{"compound": "KCdAsO₄", "space_group": "R3̄", "method": "DFT-r2SCAN", "density [g/cm3]": 4.04, "decomposition energy (negative if stable) [meV atom⁻¹]": -25, "cohesive energy per atom [eV atom⁻¹]": 3.91}
{"compound": "α-PbO", "space_group": "P4/nmm", "system": "V_O (q = 0) center", "method": "r2SCAN+rVV10", "vacancy-induced Δμ_tot [Bohr magnetons]": 0.00}